Cu substituting for Ni at the Σ7 (321)[-111] symmetric tilt grain boundary in CsCl-type NiAl, 1.09 solute atoms per nm² / PBEsol + Landauer transport (remark: the same calculation in r2SCAN missed its lab check on pure metals' clean boundaries; may not be converged) / solute-induced increase in specific grain boundary resistance: 0.016 fΩ m² / areal resistance: 0.725 fΩ m² / mean electron reflection probability: 43.2 % / Landauer G/A: 0.5955 ×10¹⁵ S/m²
CuCl(110) facet, ligand transfer Cl* + Sn(acac)2 → acac* + SnCl(acac), which hands acac to a top Cu atom (originally bonded to 3 Cl), simulation cell with a 1.60 nm² cross-section parallel to the surface / r2SCAN+rVV10 (remark: the product has a lower form; the whole slab distorted, so it may not be the real surface) / length of the newly formed O-Cu bond in the product: 1.91 Å
SiH₃CH₃* → SiH₂CH₃* + H*, Co/Si-terminated CoSi(100), 0.6 iPr-dad nm⁻² precoverage, 1.56 nm² cell, iPr-dad: 1,4-diisopropyl-1,4-diazabutadiene / rev-vdW-DF2 (remark: not checked against measurements; an adsorbed state may be short-lived; it may split as it lands) / reaction energy relative to isolated adsorbed species, without coadsorbate interactions: -0.55 eV
amorphous In-Ga-Zn-O (In:Ga:Zn = 3:2:1), In atom (bonded to 6 O at 2.09 to 2.43 Å), defect-free quenched configuration #5 / r2SCAN meta-GGA (remark: such values missed their lab check, which had only other elements; a learned potential made the glass) / indium-115 quadrupolar coupling C_Q: 209 MHz / electric field gradient asymmetry parameter: 0.82
Hf₀.₅Zr₀.₅O₂ in the tetragonal P42/nmc structure with Ba replacing 6.25% of the cations, charge-balanced by vacancies on 3.12% of the O sites, εxx = εyy = 0% referred to the polar phase's (001) plane, this phase's own lowest-energy orientation, one SQS realization, Hf₁₅Zr₁₅Ba₂O₆₂ / r2SCAN+rVV10 (remark: not checked against measurements; the tetragonal cell is distorted, and is tetragonal only on average) / short lattice constant of the pseudocubic cell: 5.035 Å / bpc (apc ≤ bpc ≤ cpc): 5.123 Å / largest of the three pseudocubic cell lengths: 5.297 Å
elementary step Rh(hfac)(CO)₂* → Rh(hfac)(CO)* + CO* on Si-precovered Rh(211) (4.5 Si/nm²), 1.78 nm² cell, hfac: hexafluoroacetylacetonate / r2SCAN+rVV10//rev-vdW-DF2 (remark: the same calculation in rev-vdW-DF2 missed its lab check on clean surfaces' barriers; DFT didn't follow the whole path; the slab's lower magnetic state isn't used; it binds differently on the clean surface) / transition-state destabilisation relative to the clean surface, both energies referenced to the gas (positive = less stable): 0.59 eV
ScAl7N8 (Cm), interstitial Si, an ordered alloy / HSE06 hybrid DFT (remark: a lower state may be missing; this method missed its lab check) / lowest thermodynamically stable charge state: -2 e
α-cristobalite SiO2(101) with 4.9 single silanols per nm², reaction O-Sn(NMe2)(OH)2* + H2O → O-Sn(OH)3* + HNMe2 (co-reactant's ligand exchange; following O-H* + Sn(NMe2)4 → O-Sn(NMe2)3* + HNMe2 and then O-Sn(NMe2)3* + H2O → O-Sn(NMe2)2(OH)* + HNMe2 and then O-Sn(NMe2)2(OH)* + H2O → O-Sn(NMe2)(OH)2* + HNMe2; the grafted Sn is bonded to one O of the surface), 1.63 nm² cell / rev-vdW-DF2//r2SCAN+rVV10 (remark: not checked against measurements) / ΔE_ads of the pre-reaction complex (negative when bound): -0.65 eV / ΔE from infinitely separated reactants to infinitely separated products: -0.04 eV / energy of the adsorbed products relative to the separated reactants, prior to desorption: -1.24 eV / desorption energy of the gaseous byproduct: 1.20 eV
amorphous indium-zinc oxide (2:1 In:Zn), O atom (neighbours Zn at 1.95 Å (which has 5 O), In at 2.10 Å (6 O), In at 2.20 Å (5 O), In at 2.36 Å (6 O); 2.47 Å from the defect) at interstitial H (charge -1; as H on metal; nearest metals Zn at 2.0 Å, In at 2.0 Å, Zn at 2.0 Å, Zn at 2.3 Å and Zn at 3.1 Å) / r2SCAN meta-GGA (remark: such values missed their lab check; a learned potential made the glass; it may ionize in a larger cell; usually not the lowest form at this charge) / nuclear quadrupole coupling constant C_Q of ¹⁷O: 2.33 MHz / electric field gradient asymmetry parameter: 0.80
amorphous indium-zinc oxide (1:5 In:Zn), In atom (bonded to 5 O; 3.69 Å from the defect) at an O vacancy holding one H (charge -1; as H on metal; the missing O was bonded to 2 In and 2 Zn; nearest metals Zn at 1.8 Å, In at 2.3 Å, In at 2.4 Å, Zn at 2.7 Å and Zn at 3.6 Å) / r2SCAN meta-GGA (remark: not checked against measurements; a learned potential made the glass; it may ionize in a larger cell; metals trap two of the electrons, and in HSE06 such forms are almost never as stable as charge +1; without the cell's charged background, about 0.2 eV higher per unit of positive charge; with the core hole its sign may differ) / In 1s BE shift (initial state only) vs. mean In BE of the defect-free film: 0.35 eV / initial-state chemical shift of the In 1s XPS binding energy from the same atom's defect-free value: 0.09 eV
ditantalum carbide (Ta₂C) (P3̄m1), Ir impurity, rich limits from the elemental reference phases or the onset of spontaneous vacancy formation, neglecting secondary compound phases / r2SCAN meta-GGA (remark: not checked against measurements) / activation energy for interstitial diffusion at equilibrium under Ta-rich conditions, referenced to the most stable site: 7.10 eV / activation energy for interstitial diffusion at equilibrium under C-rich conditions, referenced to the most stable site: 8.19 eV
MgCp2 adsorbed on bare TiN(100), non-dissociative adsorption, θ = 0.86 nm⁻² / r2SCAN+rVV10 (remark: partly dissociated, with a bond stretched by over 18%) / E_def,surf: 0.31 eV / deformation energy of the adsorbate: 2.02 eV / adsorbate-surface interaction energy relative to the deformed fragments: -3.37 eV / non-local van der Waals contribution to the adsorption energy: -0.79 eV
cuprite (dicopper oxide), Cu-site Mg, total magnetic moment 1 μB for q = 0 and 0 μB for q = -1, metastable configuration at q = -1 / HISS (remark: it has rearranged away from the named sites; one vibration describes it poorly; such values missed their lab check) / Huang–Rhys factor in charge state 0, starting from the geometry of charge state -1: 15 / effective phonon energy at charge 0, 0/-1 configuration coordinate: 18 meV / effective phonon energy at charge -1, 0/-1 configuration coordinate: 11 meV / photoluminescence linewidth at 0 K for recombination of a valence-band hole with the defect in charge state -1: 0.15 eV
Si–N bond rupture upon NH₃ attack on the silicon nitride model compound Si(NH₂)₃-NH₂ in aqueous media, 3 additional explicit water molecules, 1 M etchant, associative mechanism / ωB97M-V/SMD//B3LYP-D4 (remark: this method missed its lab check; the change with temperature is unreliable; ωB97M-V's Si-N barriers are far below those from measured etch rates) / free energy of activation ΔG_act (80 °C, max. rise from reactants or any prior minimum): 84.3 kJ/mol / decadic logarithm of the Eyring–Polanyi rate per bond in s⁻¹ at 80 °C with etchant at 1 mol dm⁻³: 0.4
zirconium(III) nitride (ZrN) (Fm3̄m), interstitial vanadium diffusion / r2SCAN meta-GGA (remark: not checked against measurements) / Em (3D): 0.74 eV / solution energy at the highest saddle point, relative to bulk V: 8.52 eV
scandium trialuminide (Al₃Sc) (Pm3̄m), L1_2 structure, at 8 GPa hydrostatic pressure, uniaxial tension along [100], other stresses relaxed, stress and strain measured from the pressurized state / r2SCAN meta-GGA (remark: past the first instability in r2SCAN) / transverse strain perpendicular to the loading direction and to [010] at 47.5% tensile strain: -5.5 %
amorphous In-Ga-Zn-O (In:Ga:Zn = 1:3:6), Ga atom (bonded to 4 O; 2.80 Å from the defect) at interstitial H (charge -1; as a hydroxyl; nearest metals Zn at 2.4 Å, Ga at 2.4 Å, Ga at 2.6 Å, Ga at 2.8 Å and Zn at 3.1 Å) / LAK on r2SCAN geometries (remark: such values missed their lab check; a learned potential made the glass; metals trap two of the electrons, and in HSE06 such forms are almost never as stable as charge +1) / ⁷¹Ga NMR quadrupolar coupling parameter C_Q: -18.6 MHz
bilayer of GaSe-type GaInS2 (S-Ga-In-S from the bottom) on ZrS2 in AbC BccB stacking, stacking sequence read from the bottom up, capital letters denote anions, lattice-matched by strain / HSE06 on r2SCAN+rVV10 geometries (remark: not checked against measurements) / theoretical electronic band gap: 1.58 eV
4H-carborundum, antisite C on the Si sublattice complexed with a C interstitial, ground-state configuration in each charge state / HSE06 hybrid DFT (remark: the spin is unsure; not checked against measurements) / V_rel (q = 0): 1.1 Å^3 / formation energy sensitivity to equibiaxial tensile strain in the (001) plane for the defect with charge 0, ∂E_form/∂ε: -5 meV/% / strain derivative of the defect formation energy for uniaxial stress along [100] (tensile strain positive), charge state 0, minimum over defect orientations: -75 meV/% / maximum ∂E_form/∂ε over orientations, uniaxial tension along [100] with lateral relaxation, charge state 0: 144 meV/%
F-modified Ge(100) (9.4 F atoms/nm² added to the clean p(2×2) buckled-dimer surface), recoil ejection of F from the surface, one trajectory with 5.41 eV imparted along the outward normal to the topmost atom, F, held to the surface by 1 F-Ge bond, 1.28 nm² surface cell at 0 K / r2SCAN molecular dynamics / perpendicular kinetic energy E⊥ of F at 7.73 fs: 3.72 eV / perpendicular kinetic energy E⊥ of F at 17.74 fs: 1.96 eV / perpendicular kinetic energy E⊥ of F at 31.65 fs: 1.04 eV / perpendicular kinetic energy E⊥ of F at 46.77 fs: 0.68 eV / perpendicular kinetic energy E⊥ of F at 69.65 fs: 0.47 eV
defect complex of an oxygen vacancy and an added hydrogen atom near the a-La₂O₃/a-SiO₂ heterointerface, 6.0 Å deep in a-SiO₂, measured from interface 1 / HSE06 hybrid DFT (remark: one site in one model; includes a wider rearrangement of the stack; this method missed its lab check) / ε(+1/0) − E_VBM, a-La₂O₃: 2.68 eV / ε(0/-1) − E_VBM, a-La₂O₃: 3.43 eV
single Ir adatom at a triangular-microfacet step edge (B step) on the (111) face of Ag / transition-state theory on PBEsol with r2SCAN+rVV10's prefactor (remark: the same calculation in r2SCAN+rVV10 missed its lab check on barriers; the adatom is metastable, as it's lower once it enters or rearranges the surface; functionals disagree on its spin) / interlayer mass-transport rate per path, hopping mechanism, downward, at 25 °C: 0.00015 s⁻¹ / interlayer mass-transport rate per path, hopping mechanism, downward, at 100 °C: 0.26 s⁻¹ / interlayer mass-transport rate per path, hopping mechanism, downward, at 250 °C: 1300 s⁻¹ / interlayer mass-transport rate per path, hopping mechanism, downward, at 400 °C: 140000 s⁻¹
interstitial O in a-InGaZnO₄ at a reduced density of 4.75 g/cm³ / HSE06 hybrid DFT (remark: a learned potential made the glass; not checked against measurements; it may sooner change its charge at most sites; a lower hop is often missed) / standard deviation over sites of the lowest single-hop barrier (charge 0, the O-O bond passes to another pair of O): 0.15 eV
hydroxylated monoclinic ZrO₂(1̄11) surface (4.5 bridging OH/nm²), Ru atom (bonded to 8 C) of intact adsorbed RuCpEt(CO)2, adsorbate coverage of 0.75 per nm² / r2SCAN on r2SCAN+rVV10 geometries / ground-state QTAIM charge of Ru: 0.76 e / Bader charge on core-ionised Ru, counting the hole's positive charge: 0.40 e / Bader electron gain ΔN of the adsorbate in response to core ionization (overestimates the transferred charge): 0.09
MoOCl₄(ads) → MoCl₄(ads) + O(ads) on MoSi₂(112) (tetragonal, Si termination, H precoverage 7.3 nm⁻²), 1.24 nm² of surface per periodic cell / rev-vdW-DF2 (remark: the barrier may be too high, as the path starts above the reactants' lowest state; the surface itself rearranges; the layer rearranges into a higher form than its reference, and a lower one may exist) / dTS(Mo-O), breaking bond: 2.64 Å / transition-state imaginary-mode wavenumber with immobile slab atoms, sign dropped: 63 1/cm / net adsorbate charge at the transition state from Bader analysis: -2.62 e / ZPE correction to the forward barrier: -0.01 eV
lithium- and yttrium-codoped wurtzite ZnO, with 8.33% and 8.33% of cation sites occupied, respectively, fully relaxed, single Zn₄₀Li₄Y₄O₄₈ SQS / r2SCAN+rVV10 / Bader charge of Zn (average): 1.28 e / Bader charge of Li (average): 0.89 e / Bader charge of Y (average): 2.15 e / Bader charge of O (average): -1.32 e
amorphous gallium-zinc oxide (2:1 Ga:Zn), Ga atom (bonded to 4 O; 3.91 Å from the defect) at an O vacancy (charge 0; the missing O was bonded to 2 Ga and 1 Zn; nearest metals Ga at 1.7 Å, Zn at 1.7 Å, Ga at 2.4 Å, Ga at 3.2 Å and Ga at 3.5 Å) / r2SCAN meta-GGA (remark: not checked against measurements; a learned potential made the glass; with the core hole its sign may differ) / Ga 1s BE shift (initial state only) vs. mean Ga BE of the defect-free film: 0.10 eV / initial-state chemical shift of the Ga 1s XPS binding energy from the same atom's defect-free value: -0.03 eV
the aqueous cleavage of the Ge-Cl bond of Ge(OH)3-Cl by HCl, 3 further explicit waters, etchant at 1 mol/L, its parts already together, associative path / ωB97M-V/C-PCM//B3LYP-D4 (remark: this method missed its lab check) / free energy of activation ΔG_act (25 °C, max. rise from reactants or any prior minimum): 20.4 kJ/mol / log10 of the reaction rate per bond in 1/s from the Eyring equation at 25 °C with the preassociated etchant complex at 1 M: 9.2
cubic yttrium(III) oxide (Ia3̄), Y-site Zn, charge -2, spin 1/2, on the Y site with 6 O at a mean 2.28 Å, about C1 symmetry, nucleus: O with 4 Y at 2.22 to 2.29 Å, 3.67 Å from the atom with the most spin / HSE06 hybrid DFT (remark: this charge is never the stable one) / a_iso(¹⁷O): -16.8 MHz / anisotropic ¹⁷O hyperfine coupling constant b (A∥ = a + 2b): -3.80 MHz / ¹⁷O CQ: -0.90 MHz / asymmetry parameter η: 0.75 / Voronoi spin population of the atom: 0.057 electrons / PAW-sphere s spin population of the atom: 0.002 electrons
Cu₂Al₃ (P3̄m1), freestanding 0.82 nm thick membrane with (112̄0) surface orientation, made, 4-layer slab / PBEsol on rescaled r2SCAN geometries (remark: not checked against measurements) / energy per atom relative to the bulk crystal at 0 K: 0.248 eV atom⁻¹ / surface excess energy based on nominal area at 0 K: 1.12 J/m^2
amorphous In-Ga-Zn-O (In:Ga:Zn = 2:1:3), O atom (bonded to 2 In and 2 Zn; 2.61 Å from the defect) at an O vacancy holding two H (charge +2; as one H on metal and a hydroxyl; the missing O was bonded to 3 In and 1 Zn; nearest metals In at 2.1 Å, In at 2.1 Å, Zn at 2.5 Å, In at 2.6 Å and Zn at 3.2 Å) / HSE06 on r2SCAN geometries (remark: such values missed their lab check; a learned potential made the glass) / nuclear quadrupole coupling constant C_Q of ¹⁷O: -3.31 MHz
Cl on O's site in amorphous In-Ga-Zn oxide (In:Ga:Zn = 4:1:1), at an O site originally bonded to In at 2.12 Å, In at 2.15 Å, In at 2.17 Å, In at 2.20 Å, Fermi level at the conduction band minimum, against ½Cl2 and ½O2 / HSE06 (relaxed in HSE06) (remark: a learned potential made the glass; not checked against measurements; one site in one model; includes a lasting rearrangement of the glass) / E^f (q = +1): 1.62 eV